compound & space group & system & method & remark & result \\
\hline
tetragonal Cd₂Cu₉Ca & P4/mbm & cell and coordinates from the r²SCAN meta-GGA & r2SCAN & - & ρ₀λ product along a (constant mean free path approximation) 10.3 ×10⁻¹⁶ Ω m²; product of bulk resistivity and electron mean free path for current along c, with constant mean free path 13.1 ×10⁻¹⁶ Ω m²; product of bulk resistivity and electron mean free path ρ0λ (constant λ, conductivity averaged over directions) 11.1 ×10⁻¹⁶ Ω m² \\
orthorhombic Ir₃Li & Imm2 & - & r2SCAN + spin-orbit coupling & not checked against measurements & ρ₀λ product along a (constant mean free path approximation) 5.85 ×10⁻¹⁶ Ω m²; b-axis ρ₀λ figure of merit in the constant-mean-free-path approximation 12.1 ×10⁻¹⁶ Ω m²; product of bulk resistivity and electron mean free path for current along c, with constant mean free path 9.96 ×10⁻¹⁶ Ω m²; orientation-averaged ρ₀λ figure of merit in the constant-mean-free-path approximation 8.48 ×10⁻¹⁶ Ω m² \\